| Crystal | Symmetry | Case | Functional | Result |
|---|---|---|---|---|
| Fe3CoPt2 | P2/m, #10 | biaxial ε_∥ = -2.4%, (010) plane | DFT-r2SCAN | net magnetic moment 1.92 μB/atom |
| CrCo2Ge | P4/mmm, #123 | biaxial ε_∥ = -1.6%, (110) plane | DFT-r2SCAN | volume 11.4 Å³/atom |